Calculated properties

Pt on the Cu site in AgCuIn4 in Fmmm, no. 69 (1 of 4 replaced) was studied in OFR2 (remark: doubtful: it includes the strain energy of another functional's geometry), where its substitution energy E_sub equals -1.4 eV.
Within PET-OMat-S (machine-learned potential), Zn on the Ga site (4-fold site) in Ga4AlN3P2 in C2, no. 5 (1 of 12 replaced) is found to have a substitution energy E_sub of 1.0 eV.